Simulation summary

When the reaction AlH3(N(CH3)3)* → AlH2(N(CH3)3)* + H* on Al-terminated θ-CuAl2(001) precovered with 2.2 hfac per nm² (1.83 nm² cell, hfac: hexafluoroacetylacetonate) is calculated with harmonic transition-state theory on RPBE//rev-vdW-DF2 (remark: the layer has a lower arrangement that the search missed; counts from the reactant's rearranged layer; the top may be too high, as its layer is in a higher form than the reactant's; the search may have missed a lower arrangement of the layer; may be too fast, as any rise to the separated fragments isn't counted), the log10 of the reaction probability per collision from the gas (300 °C, if the layer doesn't block it) is -5.8.
We ran HSE06 ΔSCF on r2SCAN+rVV10 geometries on an F atom (in F4Mo; bonded to Mo; F-Mo 1.80 Å) of reacted MoF6 (split into F4Mo (on Hf and O) and 2 × F (on Hf)) on bare monoclinic HfO2(001) (coverage 0.95 per nm²) (remark: its lab check passed, but had no case like this; the surface is metastable, as it has a lower form; other products may be lower; less sure, as electrons probably drifted into a level that the hole pulls down) and found that its core-level F 1s binding energy (from the vacuum level of the adsorbate-free surface, calibrated to one measured line) is 691.85 eV.
When C on Ga's site with added H near the interface of Si3N4 on the polar faces of GaN (Si3N4/GaN interface 1, gallium-polar (0001) orientation of the GaN, 5.7 Å into the GaN) is calculated with HSE (remark: one site in one model; the passivant doesn't stay bonded at the defect; this method missed its lab check), the transition level above valence band of GaN (+2/0) is 2.27 eV.
We ran PBEsol ΔSCF on r2SCAN+rVV10 geometries on a surface O atom (bonded to H and Ta, and to Ti of the adsorbate; 2.1 Å below the adsorbate-free surface's top heavy atom) beside the adsorbed product of the step O-H* + O-Ti(NMe2)3* → (O)2Ti(NMe2)2* + HNMe2 (earlier: Ti(NMe2)4 binds at O-H and loses NMe2 as HNMe2) on non-crystalline Ta2O5 carrying 4.7 OH per nm² of surface (coverage 0.79 × 10¹⁴ cm⁻²) (remark: its lab check passed, but had no case like this; one small patch, and a learned potential made the glass; the surface is metastable, as it has a lower form; the product may have lower forms) and found that its core-level O 1s binding energy (from the vacuum level of the adsorbate-free surface, calibrated to one measured line) is 536.33 eV and its core-level O 1s binding-energy shift (relative to the substrate's own line) is 0.99 eV.
We ran HSE06 at r2SCAN's lattice on C_O–Si_Zr in monoclinic zirconium(IV) oxide in P21/c, #14 (charge +3, at a 3-fold site of O, C1 symmetry, local vibrational mode: the highest of 3, mainly a stretch of O-C) (remark: its lab check passed, but had no case like this) and found that its harmonic wavenumber is 1290 cm-1.
We ran r²SCAN on F on O's site in a stack of monoclinic HfO2(010) between TiN(001) electrodes with 3.7 more O per nm² (monoclinic HfO2 region, 7.4 Å away from the last atomic plane of the electrode at interface 1, bonded to 3×Hf, 9.4×10¹³ cm⁻²) (remark: one site in one model; includes a wider rearrangement of the stack; not checked against measurements) and found that its formation energy at the electrode's Fermi level (against F2 molecules and O2 molecules) is -0.16 eV.
When Li_Al–Si_Al in w-aluminium nitride (ground-state structure at each charge state q) is calculated with r²SCAN (remark: the spin is unsure; not checked against measurements), the lowest principal value of the elastic dipole (positive if it expands the crystal) (charge +1, Fermi level at the valence band top) is -3.5 eV, the middle principal value of the elastic dipole (positive if it expands the crystal) (charge +1, Fermi level at the valence band top) is 0.7 eV and the highest principal value of the elastic dipole (positive if it expands the crystal) (charge +1, Fermi level at the valence band top) is 4.4 eV.
We ran LAK ΔSCF on r2SCAN geometries on a Zn atom (neighbours O at 1.88, 1.89 and 1.91 Å; nearest metal Ga at 3.20 Å; 2.55 Å from the defect) at an O vacancy (charge +2; the missing O was bonded to 1 Ga and 3 Zn; nearest metals Zn at 2.3 Å, Zn at 2.4 Å, Zn at 2.6 Å, Ga at 3.0 Å and Zn at 3.4 Å) in amorphous indium gallium zinc oxide with an atomic ratio of In:Ga:Zn = 2:1:3 (remark: not checked against measurements; a learned potential made the glass; without the cell's charged background, about 0.2 eV higher per unit of positive charge) and found that its core-level Zn 2p binding-energy shift (relative to its element's mean in the defect-free film) is 0.72 eV.
When a surface Mo atom (bonded to 10 Mo, and to Al of the adsorbate; level with the adsorbate-free surface's top heavy atom) beside intact adsorbed AlHMe2 on bare Mo(110) slab (coverage 0.89 × 10¹⁴ cm⁻²) is calculated with RPBE ΔSCF on r2SCAN+rVV10 geometries (remark: its lab check passed, but had no case like this; partly dissociated, with a bond stretched by over 18%; at best metastable, as a reacted form is lower), the core-level Mo 3d5/2 binding energy (from the Fermi level, calibrated to one measured line) is 227.60 eV and the core-level Mo 3d5/2 binding-energy shift (relative to the substrate's own line) is -0.30 eV.
When a freestanding Hf0.5Zr0.5O2 membrane with (100) faces and 6 cation layers, derived from the centrosymmetric Pbcn polymorph (indexed using lattice parameters 4.9, 5.7 and 5.2 Å, alternating planes of hafnium and zirconium, uptake of 1 H2O per 30 Å² cell on each face) is calculated with LDA on r2SCAN+rVV10 geometries (remark: the same calculation in r2SCAN+rVV10 missed its lab check; the bare film is only metastable), the energy change from the bare film (per H2O taken up, negative if favorable) is -2.225 eV.
We ran r2SCAN on HSE06 geometries on Sn_Ga–Zn_Ga in indium gallium zinc oxide (InGaZnO4) in P2/m, #10 (Ga and Zn ordered in rows, charge +1, spin 1/2, about C1 symmetry, nucleus: In with 6 O at 2.15 to 2.23 Å, 4.64 Å from the atom with the most spin) (remark: the isotropic part lacks core polarization) and found that its isotropic ¹¹⁵In hyperfine coupling a is -32.5 MHz and its axial ¹¹⁵In hyperfine coupling b (A∥ = a + 2b) is 0.49 MHz.
We ran RPBE on rescaled r2SCAN geometries on an extra S atom in amorphous Ti37Al27C36 (in one cell, at the most stable site, with nearby atoms Al 2.29, Ti 2.32, Ti 2.42, Ti 2.48, Ti 2.52, Ti 2.84 Å away, without zero-point energy) (remark: not checked against measurements; the glass itself settled at a site, which makes this unsure; a most stable site has a host atom moved to another place, and a lower one may have been missed; a learned potential made the glass) and found that its solution energy at the most stable site (per atom, from triplet S2 gas) is -1.66 eV.
We ran r2SCAN+rVV10 on the reaction Si-H + HBr → Si-Br + H2 of one molecule with one Si-H bond in amorphous Si40C44H60 (SiC:H, [H] = 42 at.%) (at one 1.49 Å bond picked for a low transition state, with the attacked Si bonded to 1 H and 3 C, and the leaving H to 1 Si, at the transition state) (remark: the glass is a bond-switching model) and found that its imaginary wavenumber with the rest of the glass held still is 252 cm-1, its distance from the attacked Si to the leaving H is 1.92 Å, its distance from the attacked Si to the molecule's Br is 2.99 Å, its distance from the molecule's Br to the transferred H is 2.17 Å and its distance from the leaving H to the transferred H is 0.80 Å.
When α-quartz SiO2(10-10) with 7.6 vicinal silanols per nm² and adsorbed PH3 (not dissociated, surface concentration 0.76E14 cm-2) is calculated with r2SCAN+rVV10, the net Bader charge on the adsorbate is 0.07 e and the vacuum level shift on adsorption is -0.40 eV.
When the aqueous cleavage of the Ge-O bond of GeH(SiH3)2-OH (a cluster model of SiGe) by OH⁻ (3 further explicit waters, etchant at 1 mol/L, associative path) is calculated with LC-ωPBE-D3(BJ)/SMD//B3LYP-D4 (remark: this method missed its lab check; the change with temperature is unreliable), the log10 of the Eyring rate per bond in s⁻¹ (80 °C, 1 mol/L of etchant) is 5.1.
When a Si atom (bonded to 3 N and C) of intact adsorbed SiMe(NMe2)3 on bare Cu(111) slab (coverage 1.14 × 10¹⁴ cm⁻²) is calculated with PBEsol ΔSCF on r2SCAN+rVV10 geometries (remark: its lab check passed, but had no case like this; the hole is probably overscreened in this small cell), the core-level Si 2p3/2 binding energy (from the Fermi level, calibrated to one measured line) is 101.89 eV.
When the reaction Bi (adatom) + Si (top layer) → Bi (top layer) + Si (adatom) (incorporation of an adatom) on clean Si(001)-2×1, strained by +3.0% in its plane (2.51 nm² cell) is calculated with r2SCAN+rVV10 (remark: a bare dimer is flat rather than buckled in some state; on this stretched face a flat dimer may be lower), the mean length of the Bi atom's bonds to the host (as an adatom) is 2.67 Å and the mean length of the Bi atom's bonds to the host (in the top layer) is 2.73 Å.
When an added Ga atom in Ti3SiC2 in P63/mmc (having taken the site of one Si, which it pushed off) is calculated with r²SCAN, the Bader charge of Ga is -0.77 e, the magnetic moment of Ga is 0 μB, the relaxation volume is 12.0 Å³, the shortest Ga-Ti distance is 2.71 Å and the shortest Ga-Si distance is 2.94 Å.
We ran HSE06 on r2SCAN geometries on a Zn atom (bonded to 4 O; 2.59 Å from the defect) at interstitial H (charge -1; as a hydroxyl; nearest metals Ga at 2.5 Å, Zn at 2.6 Å, Ga at 2.7 Å, Zn at 2.7 Å and Zn at 2.7 Å) in a-GaZnO (Ga:Zn = 1:2) (remark: such values missed their lab check; a learned potential made the glass; metals trap two of the electrons, and in HSE06 such forms are almost never as stable as charge +1) and found that its quadrupole coupling C_Q of ⁶⁷Zn is -18.4 MHz.
When the reaction HCOOH* → HCOO* + H* on Ru(10-15) precovered with 2.2 tmm per nm² (1.35 nm² cell, tmm: trimethylenemethane) is calculated with RPBE//rev-vdW-DF2 (remark: the layer rearranges into a lower form than its reference; an adsorbed state may be short-lived; the layer has a lower arrangement that the search missed; the barrier may be too high, as the path starts above the reactants' lowest state; counts from the reactant's rearranged layer; the top may be too high, as its layer is in a higher form than the reactant's; the search may have missed a lower arrangement of the layer), the activation barrier from the adsorbed reactant is 0.43 eV.
We ran r2SCAN + harmonic transition-state theory on Ar interstitial migration in aluminium (Al) in Fm-3m, #225 (Ar replacing Al at rest, the Al atom kicked out, gas reference Ar at 1 bar, dilute, no compounds formed) (remark: not checked against measurements; the small cell strains the interstitial, raising its energy; the small cell strains the saddle, raising its energy; reaching this path from the most stable site may cost more) and found that its log10 of the permeability in atoms/(m s) (100 °C) is -106.9, its log10 of the permeability in atoms/(m s) (400 °C) is -52.0 and its log10 of the permeability in atoms/(m s) (800 °C) is -26.5.
When an O vacancy near the interface of ZrO2/SiO2 on Si(001) (d = 2.8 Å on the amorphous ZrO2 side of interface 3 (second SiO2/ZrO2 interface), coordinated by 4 Zr) is calculated with HSE (remark: one site in one model; the glass itself may hold the carrier; the defect moves or rebonds away from this site; a lower structure may be missing; this method missed its lab check; includes rebonding), the mass-weighted displacement ΔQ between the charge states (+2/0) is 14.0 amu^½ Å.
When the reaction Si2H6(g) + H* → SiH3* + SiH4(g) (exchange with a surface group; the molecule's Si atom gives one of its own H atoms to the leaving group, and takes the surface's) at a surface Sn atom next to Ge on H-passivated Ge(001)-(2×1) (A = 2.56 nm² per surface cell) is calculated with transition-state theory on rev-vdW-DF2//r2SCAN+rVV10 (remark: not checked against measurements), the log10 of the rate of crossing the barrier in s⁻¹ (from the gas at 1 Torr, per free site, 300 °C) is -10.4, the log10 of the rate of crossing the barrier in s⁻¹ (from the gas at 1 Torr, per free site, 400 °C) is -8.4, the log10 of the rate of crossing the barrier in s⁻¹ (from the gas at 1 Torr, per free site, 500 °C) is -7.0, the log10 of the rate constant of crossing the barrier in s⁻¹ (from the adsorbed state, 300 °C) is -2.1, the log10 of the rate constant of crossing the barrier in s⁻¹ (from the adsorbed state, 400 °C) is 0.1 and the log10 of the rate constant of crossing the barrier in s⁻¹ (from the adsorbed state, 500 °C) is 1.8.
We ran HSE on Co_Hf in hafnon (hafnium(IV) silicate) (charge -2, spin 3/2, about Cs symmetry, nucleus: O with 1 Si at 1.61 Å, 1 Co at 2.15 Å and 1 Hf at 2.16 Å, 2.15 Å from the atom with the most spin, mean of 2 alike) and found that its principal ¹⁷O hyperfine value (smallest in size) is -10.7 MHz, its principal ¹⁷O hyperfine value (middle in size) is -11.1 MHz, its principal ¹⁷O hyperfine value (largest in size) is -16.4 MHz and its core-polarization part of the isotropic ¹⁷O hyperfine coupling is 0.75 MHz.